Simulation summary

Pd<sub>3</sub>Au (Cmmm) / TM / D(E) averaged from about 0.2 eV below to about 0.2 eV above E<sub>F</sub>: 1.459 states/eV per atom / average band velocity magnitude at E<sub>F</sub>: 2.723 10⁵ m/s
Ca<sub>2</sub>PtPdPb<sub>4</sub> (Amm2), fixed Ba<sub>2</sub>PtPdPb<sub>4</sub> cell / MS1 / D(E) averaged from about 0.2 eV below to about 0.2 eV above E<sub>F</sub>: 0.440 states/eV per atom
PtSi4 (Ccce), at 7.5 GPa / HSE12s / D(E) averaged from about 0.2 eV below to about 0.2 eV above E<sub>F</sub>: 0.067 states/eV per atom
Hf<sub>2</sub>VIn (P4/mmm), +1% biaxial strain in (001), no Poisson relaxation / r2SCAN+rVV10 / D(E) averaged from about 0.2 eV below to about 0.2 eV above E<sub>F</sub>: 0.999 states/eV per atom / average band velocity magnitude at E<sub>F</sub>: 2.960 10⁵ m/s / energy relative to the unstrained structure: 3.313 meV atom⁻¹ / mean biaxial stress (tension positive): 2.706 GPa
MnNiGe4 (P4/mmm) / r2SCAN / D(E) averaged from about 0.2 eV below to about 0.2 eV above E<sub>F</sub>: 0.353 states/eV per atom / spin polarization near the Fermi level: 5.41 % / highest spin moment of any atom: 3.358 μ_B
LaCu<sub>5</sub> (F-43m), fixed LaAg<sub>5</sub> cell / r2SCAN / D(E) averaged from about 0.2 eV below to about 0.2 eV above E<sub>F</sub>: 0.724 states/eV per atom
In<sub>4</sub>N<sub>2</sub>AsSb (P-4m2), +0.5% strain applied along the [100] axis / r2SCAN / D(E) averaged from about 0.2 eV below to about 0.2 eV above E<sub>F</sub>: 0.235 states/eV per atom / energy relative to the unstrained structure: 0.067 meV atom⁻¹ / tension-positive uniaxial stress: 0.246 GPa
La<sub>2</sub>CuIrAs<sub>2</sub>O<sub>2</sub> (P-4m2), -3% isotropic strain within the (001) plane / PBEsol / D(E) averaged from about 0.2 eV below to about 0.2 eV above E<sub>F</sub>: 0.483 states/eV per atom / energy relative to the unstrained structure: 13.70 meV atom⁻¹ / mean biaxial stress (tension positive): -3.900 GPa
Hf<sub>5</sub>Ru<sub>3</sub> (P4/mmm) / PBEsol / D(E) averaged from about 0.2 eV below to about 0.2 eV above E<sub>F</sub>: 0.679 states/eV per atom / shear modulus (VRH average): 87.17 GPa / polycrystalline Young's modulus (Hill): 224.3 GPa / second-order elastic constant C<sub>11</sub>: 331.5 GPa / second-order elastic constant C<sub>12</sub>: 104.4 GPa / second-order elastic constant C<sub>13</sub>: 112.8 GPa
Mg<sub>3</sub>Y<sub>4</sub>Ga (P4/mmm) / PBEsol / D(E) averaged from about 0.2 eV below to about 0.2 eV above E<sub>F</sub>: 0.958 states/eV per atom
TiIr2B4 (Immm) / SCAN+rVV10 / D(E) averaged from about 0.2 eV below to about 0.2 eV above E<sub>F</sub>: 0.278 states/eV per atom
Ni3AgCu2 (P3m1) / mBEEF / D(E) averaged from about 0.2 eV below to about 0.2 eV above E<sub>F</sub>: 0.573 states/eV per atom / spin polarization near the Fermi level: -46.62 % / highest spin moment of any atom: 0.908 μ_B
Hf<sub>2</sub>Zr<sub>3</sub>N<sub>4</sub> (P-3m1), +3% biaxial strain in (0001), no Poisson relaxation / PBEsol (remark: doubtful: the average over energy may be far from the value at the Fermi level itself, and can even change the other way) / D(E) averaged from about 0.2 eV below to about 0.2 eV above E<sub>F</sub>: 0.565 states/eV per atom
UNTe (P4/nmm) / LDA (VWN) / D(E) averaged from about 0.2 eV below to about 0.2 eV above E<sub>F</sub>: 1.733 states/eV per atom / spin polarization near the Fermi level: 96.28 % / highest spin moment of any atom: 1.048 μ_B
Nb<sub>4</sub>CdGaC<sub>2</sub> (P-6m2), fixed Nb<sub>4</sub>InGaC<sub>2</sub> cell / AM05 / D(E) averaged from about 0.2 eV below to about 0.2 eV above E<sub>F</sub>: 0.390 states/eV per atom
HfZr<sub>2</sub>In (P4/mmm) / AM05 / D(E) averaged from about 0.2 eV below to about 0.2 eV above E<sub>F</sub>: 0.773 states/eV per atom